Calculated properties

| Crystal | Space group | Theory | Calculated minimum direct band gap [eV] |
|---|---|---|---|
| Li3PS4 | P-43m | DFT-HSE06 | 4.29 |
| TaThN3 | R3c | DFT-HSE06 | 3.05 |
| Ag2Lu2CaS5 | R3m | DFT-HSE06 | 2.94 |
| NiAgF3 | Cmcm | DFT-HSE06 | 3.97 |
| TiPb2O4 | Imm2 | DFT-HSE06 | 3.00 |
| Ag2BiSbS4 | R-3m | DFT-HSE06 | 1.21 |
| HfLiRbF6 | F-43m | DFT-HSE06 | 9.88 |
| chromium oxide bromide | Pmmn | DFT-PBE | 1.17 |